Q: What does AM05 give for a neutral vacant Ni site (Vac(Ni)) in Ni2H [P-3m1] (27-atom host supercell)?
A: The DOS near EF (about ±0.4 eV) is 1.437 states/eV per atom, the near-EF spin polarization is -11.46 % and the largest single-site spin moment (m_max) is 0.147 Bohr magnetons.

Task: estimate the PBEsol result for a neutral vacant Sn site (Vac(Sn)) (site 3 of 4) in Ba2Ga3Sn5 [P-4m2] (30-atom host supercell).
Answer: DOS near EF (about ±0.4 eV) 0.448 states/eV per atom

Q: What does PBEsol give for a neutral vacant Ni site (Vac(Ni)) (4-fold site) in Zr2CoNi3Si4 [P-4m2] (40-atom host supercell)?
A: The DOS near EF (about ±0.4 eV) is 0.488 states/eV per atom, the near-EF spin polarization is 0.18 %, the net spin magnetic moment per cell is 0.133 Bohr magnetons and the largest single-site spin moment (m_max) is 0.025 Bohr magnetons.

Task: estimate the HSE06 result for As on the P site (As(P)) (site 1 of 2) in Y5HfP6 [C2/m] (1 in every 18 substituted).
Answer: DOS near EF (about ±0.4 eV) 0.149 states/eV per atom

Q: What does TM give for In on the Mg site (In(Mg)) in MgHf2Zr [P4mm] (1 in every 9 substituted)?
A: The DOS near EF (about ±0.4 eV) is 0.922 states/eV per atom.

Q: What does r²SCAN give for a neutral vacant Ir site (Vac(Ir)) in ordered HfIrCoIn0.5Ga0.5 [P-4m2] (32-atom host supercell)?
A: The DOS near EF (about ±0.4 eV) is 0.372 states/eV per atom, the near-EF spin polarization is 31.19 %, the net spin magnetic moment per cell is 8.543 Bohr magnetons and the largest single-site spin moment (m_max) is 1.480 Bohr magnetons.

Q: What does HSE06 give for a neutral vacant Ti site (Vac(Ti)) (site 1 of 2) in Ti3Ir2NiInAl2 [Amm2] (27-atom host supercell)?
A: The DOS near EF (about ±0.4 eV) is 0.383 states/eV per atom.

Q: What does vdW-DF-cx give for Pt on the Ni site (Pt(Ni)) (14-fold site) in Ni2Ge [P6_3/mmc] (1 in every 24 substituted)?
A: The DOS near EF (about ±0.4 eV) is 0.578 states/eV per atom.

Q: What does PBEsol give for a neutral vacant As site (Vac(As)) in ordered RhNiAs0.5P0.5 [P4mm] (24-atom host supercell) (remark: doubtful: the average over energy may be far from the value at the Fermi level itself, and can even change the other way)?
A: The DOS near EF (about ±0.4 eV) is 0.784 states/eV per atom.

Q: What does r2SCAN+SOC give for a neutral Nb-on-Ta antisite defect (Nb(Ta)) in HfTaNb [P3m1] (27-atom host supercell)?
A: The DOS near EF (about ±0.4 eV) is 1.231 states/eV per atom.

Q: What does AM05 give for keithconnite (Pd20Te7)?
A: The DOS near EF (about ±0.4 eV) is 0.438 states/eV per atom.

Q: What does PBEsol give for ordered ScAs0.5Sb0.5 [P6_3/mmc] (remark: doubtful)?
A: The DOS near EF (about ±0.4 eV) is 0.293 states/eV per atom.

Q: What does r²SCAN give for Sc on the Ti site (Sc(Ti)) in TiV5Pd2 [P-4m2] (1 in every 4 substituted)?
A: The DOS near EF (about ±0.4 eV) is 1.104 states/eV per atom.

Task: estimate the PBEsol result for a neutral Hf-on-Sc antisite defect (Hf(Sc)) in ScHfGa6 [P4/mmm] (32-atom host supercell) (remark: doubtful).
Answer: DOS near EF (about ±0.4 eV) 0.327 states/eV per atom

Task: estimate the r2SCAN+SOC result for a neutral Sb-on-Nb antisite defect (Sb(Nb)) (11-fold site) in Nb5Ge2Sb [I4/mcm] (32-atom host supercell).
Answer: DOS near EF (about ±0.4 eV) 0.521 states/eV per atom

Task: estimate the LDA result for Mn on the Ti site (Mn(Ti)) in calcite-type TiBO3 (1 in every 8 substituted).
Answer: DOS near EF (about ±0.4 eV) 0.506 states/eV per atom, near-EF spin polarization 81.29 %, net spin magnetic moment per cell 11.04 Bohr magnetons and largest single-site spin moment (m_max) 4.362 Bohr magnetons

Task: estimate the optB88-vdW result for Sr2Pd4InAs3 [C222].
Answer: DOS near EF (about ±0.4 eV) 0.535 states/eV per atom

Task: estimate the LDA result for Cu5AlP [P4/mmm].
Answer: DOS near EF (about ±0.4 eV) 0.301 states/eV per atom

Q: What does PBEsol give for a neutral W vacancy (site 2 of 3) in Ta2NbW3C6 [Cm] (24-atom cell)?
A: The DOS near EF (about ±0.4 eV) is 0.425 states/eV per atom.

Q: What does PBEsol give for a neutral He interstitial in Cu2HfAs2 [P-3m1] (30-atom cell)?
A: The DOS near EF (about ±0.4 eV) is 0.195 states/eV per atom.

Task: estimate the r2SCAN+SOC result for Li on the Cu site (Li(Cu)) (next to 4 Cu, 4 Mg and 4 Pd) in Mg2Pd3Cu3 [Pmmm] (1 in every 12 substituted).
Answer: DOS near EF (about ±0.4 eV) 0.241 states/eV per atom

Q: What does HSE06 give for a neutral vacant Ti site (Vac(Ti)) (next to 3 N) in Ti8N4O [P-4m2] (26-atom host supercell)?
A: The DOS near EF (about ±0.4 eV) is 0.413 states/eV per atom.

Task: estimate the r2SCAN-L result for a neutral Al vacancy in HfTaAl4 [F-43m] (24-atom cell).
Answer: DOS near EF (about ±0.4 eV) 0.323 states/eV per atom

Task: estimate the PBEsol+SOC result for Fe11Si5 [Pm-3m].
Answer: DOS near EF (about ±0.4 eV) 0.790 states/eV per atom, largest single-site spin moment (m_max) 2.528 Bohr magnetons and maximum absolute m_orb over all atomic sites 0.049 Bohr magnetons

Task: estimate the PBEsol result for a neutral Cr-on-Ti antisite defect (Cr(Ti)) in TiCrCo2 [P4/mmm] (32-atom host supercell).
Answer: DOS near EF (about ±0.4 eV) 0.802 states/eV per atom, near-EF spin polarization 50.66 %, net spin magnetic moment per cell 33.7 Bohr magnetons and largest single-site spin moment (m_max) 2.157 Bohr magnetons

Q: What does HISS give for Ca2IrAuIn4 [Pm]?
A: The DOS near EF (about ±0.4 eV) is 0.348 states/eV per atom.

Task: estimate the r2SCAN+rVV10 result for Nb2Fe3Co [P6_3/mmc].
Answer: DOS near EF (about ±0.4 eV) 1.024 states/eV per atom, near-EF spin polarization 11.69 % and largest single-site spin moment (m_max) 2.637 Bohr magnetons

Q: What does vdW-DF2 give for a neutral vacant Ag site (Vac(Ag)) in Mg4Pt2Ag [R-3m] (28-atom host supercell)?
A: The DOS near EF (about ±0.4 eV) is 0.322 states/eV per atom.

Q: What does r²SCAN give for Ga on the Ge site (Ga(Ge)) in SrRuFeGe2 [I-4m2] (dopant: Ga, 10%)?
A: The DOS near EF (about ±0.4 eV) is 0.498 states/eV per atom, the near-EF spin polarization is -24.21 %, the net spin magnetic moment per cell is 10.63 Bohr magnetons and the largest single-site spin moment (m_max) is 2.471 Bohr magnetons.

Task: estimate the HSE06 result for vanadium on the Mo site in Mo2Ga2C [P6_3/mmc] (dopant: V, 6.25%).
Answer: DOS near EF (about ±0.4 eV) 0.331 states/eV per atom

Task: estimate the r²SCAN result for 1T-TaS2 [P-3m1].
Answer: DOS near EF (about ±0.4 eV) 0.477 states/eV per atom

Q: What does r2SCAN+rVV10 give for Mo on the Nb site (Mo(Nb)) in NbVF6 [Fm-3m] (1 in every 4 substituted) (remark: not the ground state)?
A: The DOS near EF (about ±0.4 eV) is 0.430 states/eV per atom, the near-EF spin polarization is 99.99 %, the net spin magnetic moment per cell is 17 Bohr magnetons and the largest single-site spin moment (m_max) is 2.134 Bohr magnetons.